Calculated properties

amorphous InGaZnO₄ quenched at 270 K/ps, O atom (bonded to 3 In at 2.11 to 2.15 Å), defect-free, quenched sample 1 by r²SCAN with semicore states (remark: such values missed their lab check; a learned potential made the glass; the sign means little, as η is near 1) -> ¹⁷O NMR quadrupolar coupling parameter C_Q 4.60 MHz